DFT results

Task: estimate the rev-vdW-DF2 result for an adlayer of SiH3 on Si-terminated PtSi(011) (axes b < a < c) (supercell area of 1.58 nm²) (remark: the surface itself rearranges; a forced packing, past saturation).
Answer: work function at an adsorbate density of 10.8 nm⁻² 4.78 eV and mean Bader partial charge summed over each adsorbate, at 10.8 adsorbates per square nanometer 0.17 e

Task: estimate the PBEsol on rescaled r2SCAN geometries result for a free-standing (100) slab, 0.72 nm thick, of Ni-Al compound NiAl (space group Pm-3m, cubic) (ordered array of 6.1 nitrogen adatoms per nm² on the upper face of 5 atomic layers ending in aluminum on both sides) (remark: this method missed its lab check on elements' work functions).
Answer: average work function of the top and bottom surfaces 4.15 eV

Q: What does rev-vdW-DF2 give for adsorbed C2H5 on the (0001) surface of ruthenium (supercell area of 1.02 nm²)?
A: The work function at an adsorbate density of 1.0 nm⁻² is 4.77 eV, the mean Bader partial charge summed over each adsorbate, at 1.0 adsorbates per square nanometer is -0.26 e, the work function at an adsorbate density of 2.9 nm⁻² is 4.01 eV, the mean Bader partial charge summed over each adsorbate, at 2.9 adsorbates per square nanometer is -0.30 e, the work function at an adsorbate density of 3.9 nm⁻² is 3.75 eV and the mean Bader partial charge summed over each adsorbate, at 3.9 adsorbates per square nanometer is -0.31 e.

Task: estimate the rev-vdW-DF2 result for the CH adlayer on the Ni/Si-terminated NiSi(010) surface (b < a < c) (supercell area of 1.16 nm²).
Answer: work function at an adsorbate density of 6.9 nm⁻² 4.25 eV and mean Bader partial charge summed over each adsorbate, at 6.9 adsorbates per square nanometer -1.68 e